Simulation summary

In₄Ga₃P₆As [Imm2, orthorhombic] by DFT-r2SCAN -> unit cell dimension a 4.052 Å, unit cell dimension b 4.053 Å, c-axis length 40.38 Å
iridium aluminum oxide IrAlO₄ [Cmmm, orthorhombic] by LDA+U -> DOS within ~0.4 eV of E_F 0.460 states/eV per atom